Calculated properties

Formula, Space group, System, Method, Radial distance R of the 3 nearest N atoms from Cd [Å], Stretching force constant between cadmium and each of its 3 nearest nitrogen atoms [eV/Å²], Interatomic distance r(Cd–N) to the 4th closest N atom [Å], k_stretch(Cd–N) for the 4th nearest N [eV/Å²]
wurtzite GaN, P63mc, "Cd on Ga's site, charge -1", HSE06, 2.16, 7.7, 2.18, 7.0